Calculations on Ta(Ti)× in orthorhombic titanium tantalum molybdenum sulfide Ti2TaMoS8 (Imm2) (24-atom simulation cell) with HSE06+D3(BJ) yield a DOS within ~0.4 eV of EF of 0.366 states/eV per atom. Calculations on the (100) surface plane of monoclinic In2Se (diindium selenide) (C2/m) (9.1 Å thick film) with DFT-HSE06 (remark: doubtful) yield a calculated bandgap of 0.22 eV.